Computed values

Crystal & Space group & Theory & Result \\
\hline
Al$_{2}$N$_{7}$Sc$_{2}$Y$_{3}$ & R3m & PET-OMat-S (machine-learned potential) & elastic stiffness c44 108.8 GPa; Voigt-Reuss-Hill Poisson ratio ν$_{VRH}$ 0.261; isotropic aggregate V$_{P}$ 7.888 km s⁻¹; polycrystalline shear wave velocity 4.486 km s⁻¹; θ$_{D}$ from the mean sound velocity 648.8 K \\
O$_{4}$SiSn & Cmmm & HSE06 & computed min. direct gap 4.015 eV \\